Mg6Ni2Ag [P-3m1]
functional: DFT-LDA
average DOS within approximately ±0.2 eV of the Fermi level: 0.456 states/eV per atom

Lu₂IrCo [P4/mmm]
functional: HSE06 hybrid DFT
average DOS within approximately ±0.2 eV of the Fermi level: 0.310 states/eV per atom
spin polarization around the Fermi energy: -1.67 %
maximum spin magnetic moment on a single atom: 1.583 Bohr magnetons

Ti₃PbO [Cmcm]
functional: DFT (PBEsol)
average DOS within approximately ±0.2 eV of the Fermi level: 0.810 states/eV per atom

HfZrTaSe₆ [Cm], on the lattice of HfZrTaS6
functional: rVV10
average DOS within approximately ±0.2 eV of the Fermi level: 0.329 states/eV per atom
modulus of rigidity (Hill average): 43.41 GPa
Hill-averaged Young's modulus: 109.7 GPa
Poisson's ratio ν_H in the Hill approximation: 0.264